When the As$_{S}$ (q = 0) defect (site 4 of 4) in aktashite (As$_4$Cu$_6$Hg$_3$S$_{12}$) (simulation box of 25 atoms) is calculated with PBE, the mean radial displacement of the defect's first coordination shell (positive outward) is 0.033 angstrom and the maximum displacement of a host atom from its unrelaxed position is 0.213 angstrom.
When the (010) surface of indium gallium arsenide InGa$_3$As$_4$ (Cm) (4.1 Å thick film) is calculated with PBE, the calculated minimum direct band gap is 1.800 eV. Experiment gives In0.25Ga0.75As (alloy, F-43m) a band gap of 1.18 eV (film, strained on GaAs, optical measurement).
We ran PBEsol+SOC on AsPTa$_2$ (Imm2) (remark: doubtful: the average over energy may be far from the value at the Fermi level itself, and can even change the other way) and found that its electronic density of states near the Fermi level (within about 0.4 eV) is 0.203 states/eV per atom.
When CdHgSSe (R3m) is calculated with PBE+D3 (remark: doubtful: it includes the strain energy of another functional's geometry), the ΔH$_f$ is -0.38 eV/atom.